Q: What does r²SCAN-D4//ωB97X-D3(BJ) give for the gas-phase dissociative electron attachment e⁻ + GeMe3(StBu) → GeMe3 + StBu⁻ (remark: not checked against measurements)?
A: The thermochemical reaction threshold ΔE(0 K) is 1.29 eV.

Task: estimate the rev-vdW-DF2 result for the reaction SiHBr* → SiBr* + H* on Si-terminated Mo3Si(110) (remark: this method missed its lab check; the top lies below the separated reactants or products).
Answer: Ea from the adsorbed reactant 0.17 eV